[DFT (PBEsol)] TmFe4B (P6/mmm): energy to lift an f electron into the empty bands, in the Hubbard-I limit = 3.9 eV
[DFT (PBEsol)] Sm2Co2Ga (Immm, orthorhombic): energy to lift an f electron into the empty bands, in the Hubbard-I limit = 5.0 eV